Calculated properties

According to r2SCAN+rVV10, a freestanding HfO2 membrane with (100) faces and 6 cation layers, derived from the polar oIII polymorph (Pca2_1) (c-polar, 1×2 surface cell (51 Å²), clean faces, 1 Nb_Hf + 1 N_O, both at the second cation layer) (remark: not checked against measurements; the doped film is only metastable) has a solution energy (taking up monoclinic NbON and giving off monoclinic HfO2) of 0.371 eV per Nb and a change on doping in the vacuum-level step (face near the dopants minus far face) of -0.16 eV.
At the HSE06-D3(BJ)//r2SCAN+rVV10 level, the reaction O-H* + O-Mg(OH)* → (O)2Mg* + H2O (condensation; following O-H* + MgCp2 → O-Mg(C5H5)* + CpH and then O-Mg(C5H5)* + H2O → O-Mg(OH)* + CpH; the grafted Mg is bonded to two O and one OH of the surface) on hydroxylated monoclinic-phase HfO2(-111) at 2.3 terminal plus 2.3 bridging OH per nm² (computational cell spanning 1.31 nm^2) shows a lowest unoccupied level of the slab (after the step, with any gaseous product gone, relative to vacuum) of -1.71 eV.
According to DFT-PBEsol, polar orthorhombic (Pca21) ZrO2 with Nb on 6.25% of the cation sites and N on 3.12% of the anion sites (cell relaxed to zero stress, single Zr30Nb2O62N2 SQS, all units switched together through Pbcm, oxygen penetrating the cation planes) (remark: not checked against measurements) has a switching barrier of 131.2 meV per formula unit, an energy of the reversed state relative to the start, with the dopants left in place of 6.7 meV per formula unit and a spontaneous polarization (half the charge switched along c) of 65.9 μC/cm².
According to ωB97M-V//r2SCAN+rVV10, the reaction Ge-H* + SiH2(NEt2)2 → Ge-SiH2(NEt2)* + HNEt2 (ligand exchange on a hydrogen-ended surface) on H-passivated Ge(100)-(2×1), each dimer atom bonded to one H (1.28 nm² simulation cell) (remark: not checked against measurements; a lower path may exist) has an activation barrier (from the adsorbed state) of 0.76 eV, a transition-state energy (relative to the separated reactants) of 0.00 eV, a reverse barrier (from the adsorbed products) of 0.40 eV and an overall barrier (largest rise from any state to a later one, desorption included) of 0.76 eV.
According to HSE06 on r2SCAN+rVV10 geometries, tetragonal (P42/nmc) ZrO2 co-doped with 6.25 at.% Al and 6.25 at.% Ta (cation basis) (epitaxial constraint: polar phase (001), biaxial strain +2%, orientation of lowest energy for this phase, 1 SQS, Zr28Al2Ta2O64) (remark: the same calculation in r2SCAN+rVV10 missed its lab check; the tetragonal cell is distorted, and is tetragonal only on average) has an energy relative to the monoclinic film of 75.7 meV per formula unit.
According to collision-limit rate theory on r2SCAN-D4//ωB97X-D3(BJ), the gas-phase protolysis Ti(CH3)Cl3 + HCOOH → Ti(HCOO)(CH3)Cl2 + HCl (remark: the same calculation in ωB97M-V missed its lab check on rates; no saddle was found, and the real rate may be far lower; a second search found a slower path, over a saddle) has a log10 of an upper bound on the rate constant in cm³ molecule⁻¹ s⁻¹ (100 °C, high-pressure limit) of -12.5, a log10 of an upper bound on the rate constant in cm³ molecule⁻¹ s⁻¹ (200 °C, high-pressure limit) of -12.0, a log10 of an upper bound on the rate constant in cm³ molecule⁻¹ s⁻¹ (300 °C, high-pressure limit) of -11.6 and a log10 of an upper bound on the rate constant in cm³ molecule⁻¹ s⁻¹ (400 °C, high-pressure limit) of -11.4.
According to DFT-r2SCAN, an O atom (bonded to 2 In and 1 Zn; 3.46 Å from the defect) at an O vacancy holding one H (charge -1; as H on metal; the missing O was bonded to 2 In and 2 Zn; nearest metals In at 1.7 Å, Zn at 1.9 Å, In at 2.1 Å, Zn at 2.4 Å and Ga at 3.4 Å) in amorphous InGaZnO4 quenched at 3 K/ps (remark: not checked against measurements; a learned potential made the glass; it may ionize in a larger cell; metals trap two of the electrons, and in HSE06 such forms are almost never as stable as charge +1; without the cell's charged background, about 0.2 eV higher per unit of positive charge; with the core hole its sign may differ) has an initial-state O 1s binding-energy shift (relative to its element's mean in the defect-free film) of -0.41 eV and an initial-state O 1s binding-energy shift (relative to the same atom without the defect) of -0.01 eV.
At the r2SCAN + transition-state theory level, H interstitial in amorphous In-Al-Zn-O (In:Al:Zn = 3:1:2) (realization no. 3 of the 154-atom cell) (remark: a learned potential made the glass; not checked against measurements) shows a ratio of the proton's diffusivity to the deuteron's (at 100 °C) of 1.5, a ratio of the proton's diffusivity to the deuteron's (at 200 °C) of 1.4, a ratio of the proton's diffusivity to the deuteron's (at 300 °C) of 1.4 and a ratio of the proton's diffusivity to the deuteron's (at 400 °C) of 1.3.
According to harmonic transition-state theory on RPBE//rev-vdW-DF2, the decomposition of surface-bound CH2NH2 to surface-bound CHNH2 and hydrogen adatom on Pt(111) has a log10 of the forward rate constant in s⁻¹ (200 °C) of 3.6, a log10 of the forward rate constant in s⁻¹ (300 °C) of 5.2, a log10 of the forward rate constant in s⁻¹ (400 °C) of 6.4 and a log10 of the backward rate constant in s⁻¹ (300 °C, per site at unit coverages) of 5.7.
At the rev-vdW-DF2 level, Ni/Si-terminated NiSi(010) with one Si atom 5.0 Å below the surface replaced by Ir (c > a > b cell setting) shows a height of Ir above the clean surface's top atoms of -4.82 Å, a displacement of Ir from the lattice site of 0.35 Å, a distance from Ir to the nearest Si of 2.43 Å, a distance from Ir to the nearest Ni of 2.44 Å, a Bader charge of Ir of -0.69 e and a largest displacement of a host atom of 0.48 Å.
At the TASK on r2SCAN+rVV10 geometries level, a short-circuited NbN(111)/Hf0.5Zr0.5O2(001)/NbN(111) capacitor with a polar Pca2_1 film and N-terminated electrodes (8 cation layers, ordered alloy, rock-salt NbN strained to match the film, abrupt interfaces, single domain, polarization referenced to cubic fluorite) (remark: the same calculation in HSE06 missed its lab check; an electrode reconstructed) shows a hole barrier (interface that the polarization points toward) of 1.16 eV.
At the PBEsol on HSE06 geometries level, Re at the Ti position in tetragonal SrTiO3 (space group I4/mcm, no. 140) (charge 0, spin 3/2, about C4h symmetry, nucleus: Re with 6 O at 1.99 Å, part of the defect and with the most spin) (remark: some of the distortion may be the host's own) shows a net spin on the atom (in its Voronoi cell) of 1.466 electrons.
According to LAK with a full core hole on r2SCAN geometries, an O atom (neighbours Ga at 1.89 Å (which has 3 O), Ga at 1.98 Å (5 O), Ga at 2.06 Å (5 O); 3.02 Å from the defect) at an O vacancy (charge 0; the missing O was bonded to 3 Ga and 1 Zn; nearest metals Ga at 1.4 Å, Ga at 1.8 Å, Zn at 2.6 Å, Ga at 2.8 Å and Ga at 3.5 Å) in amorphous gallium zinc oxide with an atomic Ga:Zn ratio of 5:1 (remark: such values missed their lab check; a learned potential made the glass; includes a lasting rearrangement of the glass) has a shift of the onset of the O K-edge absorption (relative to the same atom without the defect) of -0.42 eV and a shift of the centroid of the O K-edge absorption (relative to the same atom without the defect) of -0.13 eV.
At the binary-encounter-Bethe (BEB) theory on G0W0 levels//ωB97X-D3(BJ) level, gaseous Hf(MeCp)Me(OMe) (name: methoxo(methyl)(methylcyclopentadienyl)hafnium) (remark: not checked against measurements) shows an electron-impact ionization rate coefficient (Maxwellian electrons, kT = 2 eV) of 2.2e-15 m³/s, an electron-impact ionization rate coefficient (Maxwellian electrons, kT = 3 eV) of 1.1e-14 m³/s, an electron-impact ionization rate coefficient (Maxwellian electrons, kT = 5 eV) of 5.3e-14 m³/s and an electron-impact ionization rate coefficient (Maxwellian electrons, kT = 10 eV) of 2.3e-13 m³/s.
At the HISS level, a nitrogen dangling bond with two Ga neighbours and one Al neighbour plus an added F atom, near the interface of Si3N4 grown on the polar faces of Al0.25Ga0.75N (interface 2 (Si3N4 on N-polar Al0.25Ga0.75N(000-1)), 1.0 Å into the Al0.25Ga0.75N) (remark: one site in one model; a nearby site is lower; a lower state of another sort isn't counted; the site was built around H, so may be tight; a lower structure may be missing; the passivant doesn't stay bonded at the defect; the defect moves or rebonds away from this site; its depth differs with its charge; not checked against measurements) shows a binding energy (positive if bound) relative to a free F atom (charge 0 before and after) of 3.56 eV.
At the HSE06 on r2SCAN geometries level, a Zn atom (bonded to 4 O and 1 H; to 4 O without the defect; 1.79 Å from the defect) at interstitial H (charge -1; as H on metal; nearest metals Zn at 1.6 Å, Zn at 1.8 Å, Ga at 2.8 Å, Zn at 2.9 Å and Zn at 2.9 Å) in amorphous gallium zinc oxide with an atomic Ga:Zn ratio of 1:1 (remark: such values missed their lab check; a learned potential made the glass; usually not the lowest form at this charge) shows a quadrupole coupling C_Q of ⁶⁷Zn of 25.6 MHz.
According to HSE06 on r2SCAN geometries, an In atom (bonded to 6 O; 3.21 Å from the defect) at interstitial H (charge -1; as H on metal; nearest metals In at 1.9 Å, In at 2.0 Å, Zn at 2.9 Å, In at 3.1 Å and In at 3.1 Å) in amorphous indium zinc oxide with an atomic In:Zn ratio of 2:1 (remark: such values missed their lab check, which had only other elements; a learned potential made the glass; usually not the lowest form at this charge) has a quadrupole coupling C_Q of ¹¹⁵In of -299 MHz.
At the DFT-HSE06 level, a Si atom (bonded to 4 O at 1.59 to 1.63 Å; 7.3 Å from the defect's centre; 0.6 Å into the amorphous SiO2 from the interface) at interstitial H (charge +1; 2.1 Å into the amorphous SiO2 from the interface) in a stack of (100)-oriented orthorhombic Hf0.5Zr0.5O2 on amorphous SiO2 (remark: one small model of the interface; the alloy is an ordered stand-in) shows an intrinsic-atomic-orbital (IAO) charge of Si (ground state) of 1.75 e.
At the TASK level, V_O–N complex near the a-Al2O3/a-InGaZnO4 interface (2.4 Å from interface 1 on the amorphous InGaZnO4 side) (remark: one site in one model; shallow levels aren't counted; includes a wider rearrangement of the stack; a more oxidized form may be more stable) shows a stable charge with the Fermi level at the VBM of amorphous InGaZnO4 of 5 e.
According to DFT-HSE06, interstitial Pt in zinc-blende ZnS (space group F-43m) has a distance from the Pt atom to its nearest neighbour, S (charge +2) of 2.43 Å, a distance from the Pt atom to its nearest neighbour, S (charge +1) of 2.22 Å and a distance from the Pt atom to its nearest neighbour, S (charge 0) of 2.27 Å.
At the PBEsol on rescaled r2SCAN geometries level, P bound to the C vacancy in TaC (space group Fm-3m, no. 225) (remark: not checked against measurements; the small cell strains the interstitial, raising its energy) shows a log10 of the vacancies per host atom needed to trap half of the P (100 °C) of -70.1, a log10 of the vacancies per host atom needed to trap half of the P (400 °C) of -38.4 and a log10 of the vacancies per host atom needed to trap half of the P (800 °C) of -23.7.
At the DFT-r2SCAN level, a Zn atom (bonded to 4 O; 3.69 Å from the defect) at interstitial H (charge -1; as H on metal; nearest metals Zn at 1.8 Å, In at 1.9 Å, In at 2.3 Å, Zn at 2.8 Å and Zn at 3.2 Å) in amorphous indium zinc oxide with an atomic In:Zn ratio of 1:2 (remark: such values missed their lab check; a learned potential made the glass; usually not the lowest form at this charge; includes a lasting rearrangement of the glass) shows a quadrupole coupling C_Q of ⁶⁷Zn of 16.8 MHz and a field-gradient asymmetry η of 0.87.
According to DFT-r2SCAN, an O atom (bonded to 3 In and 1 Ga; 3.49 Å from the defect) at interstitial H (charge +1; as a hydroxyl; nearest metals In at 2.5 Å, In at 2.7 Å, In at 2.9 Å, In at 3.2 Å and In at 3.3 Å) in amorphous In-Ga oxide (In:Ga = 3:1) (remark: not checked against measurements; a learned potential made the glass; without the cell's charged background, about 0.2 eV higher per unit of positive charge; with the core hole its sign may differ) has an initial-state O 1s binding-energy shift (relative to its element's mean in the defect-free film) of -0.15 eV and an initial-state O 1s binding-energy shift (relative to the same atom without the defect) of -0.04 eV.
At the RPBE//r2SCAN+rVV10 level, the reaction Ni(CO)4 → Ni(CO)3* + CO* (dissociative adsorption) on bare W(110) facet (1.13 nm² simulation cell) (remark: r2SCAN+rVV10 missed its lab check on barriers; a lower path may exist) shows an activation barrier (from the adsorbed state) of 0.14 eV, a transition-state energy (relative to the separated reactants) of -2.47 eV and a reverse barrier of 0.07 eV.
At the RPBE//r2SCAN+rVV10 level, the removal of one surface atom as NH3(g) on clean (100) surface of cubic TaN after uptake of 7.8 H atoms/nm² (in-plane supercell area: 0.77 nm2) (remark: not checked against measurements; a rebuilt layer, which a real surface needn't reach; an upper bound; r2SCAN+rVV10's magnetism here may be an artefact; the starting surface has a lower form) shows a removal energy (at the easiest site found, with any ligands taken from the surface) of 2.10 eV.
At the r2SCAN+rVV10 level, the band of the N-H stretch of hydrogen-bonded NH bonded to two Si (one mode per cell) at the reacting site after the step O-H* + Hf(NMe2)4 → O-Hf(NMe2)3* + HNMe2 on OH/NH-terminated β-Si3N4(0001) (6.0 OH nm⁻², 6.0 NH nm⁻²) (slab model with a cell area of 1.5 nm²) (remark: not checked against measurements; the product may have lower forms) shows an infrared intensity (per cell, field normal to the surface) of 48 km/mol.
At the r2SCAN ΔSCF on r2SCAN+rVV10 geometries level, a surface Al atom (bonded to F and 4 O, and to C of the adsorbate; 1.7 Å below the adsorbate-free surface's top heavy atom) beside intact adsorbed Pt(MeCp)Me3 on amorphous Al2O3 with 7.2 F per nm² (coverage 0.90 per nm²) (remark: its lab check passed, but had no case like this; one small patch, and a learned potential made the glass; the surface is metastable, as it has a lower form; its calibration, in a metal, may not carry over) shows a core-level Al 2p3/2 binding energy (from the vacuum level of the adsorbate-free surface, calibrated to one measured line) of 81.38 eV.
According to r2SCAN with a full core hole, an O atom (neighbours Ga at 1.83 Å (which has 4 O), In at 2.10 Å (5 O), In at 2.26 Å (5 O)) in amorphous indium gallium oxide with an atomic In:Ga ratio of 1:2 (defect-free quenched configuration #4, spectral broadening 1 eV, measured ZnO peak used as the energy calibration standard) (remark: not checked against measurements; a learned potential made the glass) has a peak cross-section of the O K-edge absorption (1st of 3 peaks) of 1.56 Mb, a peak cross-section of the O K-edge absorption (2nd of 3 peaks) of 0.93 Mb and a peak cross-section of the O K-edge absorption (3rd of 3 peaks) of 0.43 Mb.
At the rev-vdW-DF2 level, H loss from Si2H6* to give SiH3SiH2* and H* on the Si-terminated (112) facet of tetragonal-phase WSi2 already carrying 8.0 Cl adatoms per nm² (periodic surface cell of 1.24 square nanometres) (remark: this method missed its lab check on clean surfaces' barriers; the layer has a lower arrangement that the search missed; the saddle has no imaginary mode on a rigid slab; the surface itself rearranges; may include a further rebuilding of the surface; any barrier to entering the layer is left out) shows an energy of the transition state relative to the gas-phase reactant of 0.23 eV.
According to PBEsol on HSE06 geometries, Os at the Zr position in monoclinic ZrO2 (charge -3, spin 1/2, about C1 symmetry, nucleus: Zr with 7 O at 2.10 to 2.25 Å, 2.9 Å from the atom with the most spin) (remark: hardly checked against measurements for such a metal; this charge is never the stable one; the isotropic part is numerically unsure by about 3 MHz; the isotropic part lacks core polarization) has an isotropic ⁹¹Zr hyperfine coupling a of -1.88 MHz.
At the HSE06-D3(BJ)//r2SCAN+rVV10 level, the reaction NH3(g) + CH3* → NH2* + CH4(g) (exchange with a surface group; the molecule's H atom bonds to the surface group's C atom, and the rest of the molecule stays on the surface) at a surface Ga atom on (0001)-oriented GaN with −1.5% in-plane lattice strain and an otherwise H-covered surface (H on 3 of every 4 surface atoms, including a neighbouring Ga, 1.02 nm² slab cell) (remark: not checked against measurements) shows an activation barrier (from the adsorbed state) of 1.58 eV, a transition-state energy (relative to the separated reactants) of -0.38 eV and a reverse barrier (from the adsorbed products) of 0.23 eV.
At the LAK with a full core hole on r2SCAN geometries level, an O atom (neighbours Ga at 1.86 Å (which has 4 O), Ga at 1.93 Å (5 O), In at 2.28 Å (6 O), In at 2.37 Å (6 O)) in amorphous In-Ga-Zn-O (In:Ga:Zn = 3:2:1) (defect-free quenched configuration #8, spectral broadening 1 eV, measured ZnO peak used as the energy calibration standard) (remark: not checked against measurements; a learned potential made the glass) shows a peak cross-section of the O K-edge absorption (1st of 2 peaks) of 1.31 Mb and a peak cross-section of the O K-edge absorption (2nd of 2 peaks) of 0.86 Mb.